Simulation summary

Formula, Symmetry, Case, Functional, Remark, Result
Mg3CdTe4, #215, "Ga atom occupying a Cd lattice site (Ga_Cd), ordered alloy", DFT-HSE06, "spin-orbit coupling matters here, and is left out; a charge may not be stable; the host's gap may be too narrow; this method missed its lab check", transition level above valence band (+1/0) 2.08 eV; transition level below conduction band (+1/0) 0.67 eV; transition level above valence band (0/-1) 2.14 eV; transition level below conduction band (0/-1) 0.62 eV
sapphire (aluminium oxide), -, "Si-H pair (Si_Al–H_i), spin state with total moment 0 μB for defect charge +2 and 1 μB for defect charge +1", DD-r2SCAN, it has rearranged away from the named sites; one charge is never the lowest (negative U); the pair isn't bound at some charges, transition level above valence band (+2/+1) 6.85 eV; transition level below conduction band (+2/+1) 3.30 eV
monoclinic zirconium oxide, #14, "Ga atom occupying a Zr lattice site (Ga_Zr), spin state with total moment 3 μB for defect charge +2 and 2 μB for defect charge +1", HISS, the same atoms are lower as another defect; the host itself traps this carrier about as well; this method missed its lab check, transition level above valence band (+2/+1) 0.77 eV; transition level below conduction band (+2/+1) 5.36 eV
β-trisilicon tetranitride, -, "Al-C pair (Al_Si–C_Si), lowest-energy configuration for each charge state", DD-r2SCAN, the pair may not be bound; its two charges lie on unlike sites or axes; not checked against measurements, transition level above valence band (-1/-2) 5.12 eV; pressure coefficient of the transition level's height above the valence band (-1/-2) 48 meV/GPa; pressure coefficient of the transition level's depth below the conduction band (-1/-2) -34 meV/GPa
MgZn7Se8, #216, "Si atom occupying a Se lattice site (Si_Se), ordered alloy, 16e site, CN = 4 (Zn), mean bond 2.47 Å", r2SCAN with HSE06 band edges, may be too deep; the host's gap may be too narrow, transition level above valence band (+2/0) 0.61 eV; transition level below conduction band (+2/0) 1.88 eV
Al7BN8, #8, "Cr atom occupying a B lattice site (Cr_B), ordered alloy", r2SCAN with HSE06 band edges, less sure for a partly filled d or f shell; the carriers may be the host's own; a charge may not be stable; the host's gap may be too narrow; this method missed its lab check, transition level above valence band (-1/-2) 4.71 eV; transition level below conduction band (-1/-2) 0.38 eV
P on S's site in free-standing monolayer MoS2 (2H) under 2% biaxial compression, -, -, rev-vdW-DF2, such values missed their lab check, transition level above valence band (0/-1) 0.49 eV; transition level below conduction band (0/-1) 1.32 eV; transition level relative to the vacuum level (0/-1) -5.57 eV
rhombohedral Bi2Te3, R-3m, interstitial W, r2SCAN+rVV10 with HSE06 band edges, "a lower state may be missing; spin-orbit coupling matters here, and is left out; less sure for a partly filled d or f shell; this method missed its lab check", transition level above valence band (+3/+2) 0.69 eV; transition level below conduction band (+3/+2) 0.15 eV; transition level above valence band (+2/0) 0.71 eV; transition level below conduction band (+2/0) 0.13 eV
α-quartz silicon(IV) oxide, -, "P-vacancy pair (P_Si–V_Si), spin state with total moment 1 μB for defect charge 0 and 0 μB for defect charge -1, metastable form of the defect at charge -1", HISS, this method missed its lab check, transition level above valence band (0/-1) 5.15 eV; transition level below conduction band (0/-1) 3.83 eV
aluminium nitride (AlN), -, "Al interstitial (Al_i), spin state with total moment 0 μB for defect charge +3 and 1 μB for defect charge +2, metastable form of the defect at charge +2", DFT-HSE06, one charge is never the lowest (negative U), transition level above valence band (+3/+2) 3.82 eV; transition level below conduction band (+3/+2) 1.78 eV
In3AlAs4, P-43m, "interstitial Pt, an ordered alloy", DD-RSH-CAM, "a lower state may be missing; spin-orbit coupling matters here, and is left out; less sure for a partly filled d or f shell; this method missed its lab check", transition level above valence band (+1/0) 0.29 eV; transition level below conduction band (+1/0) 0.86 eV
Aurivillius-phase strontium bismuth tantalum oxide, #36, Er atom occupying a Sr lattice site (Er_Sr), DD-RSH-CAM + a hydrogenic model with r2SCAN's band mass, this method missed its lab check; 4f levels left out, transition level above valence band (+1/0) 4.43 eV; transition level below conduction band (+1/0) 0.00 eV